First-principles data

When an unsaturated bond on a Si atom bonded to three C atoms, close to the interface of SiO2 on 4H-SiC(11-20) (0.8 Å into the 4H-SiC from interface 1, total charge 0, reaction: Si-H + H2O → Si-OH + H2) is calculated with r2SCAN (remark: one path at one site in one model; the products have a lower arrangement; not checked against measurements), the final-state energy minus the summed energies of the separate neutral passivated site and gas-phase H2O molecule is 0.97 eV.